Computed values

| Compound | Space group | Theory | Wavelength of the reflectance dip [nm] | Reflectivity at the dip [%] |
|---|---|---|---|---|
| hexagonal GaN2PZr4 | P-6m2 | DFT (r2SCAN) | 530 | 52 |